crystal & space group & system & theory & volume [Å³/atom] \\
\hline
Au$_{2}$Ga$_{2}$Pd$_{3}$ & No. 12 & - & r2SCAN & 16.1 \\
Al$_{2}$AsGaInSb$_{3}$ & No. 6 & ε$_{biax}$ = +1% in the (001) plane & r2SCAN & 29.4 \\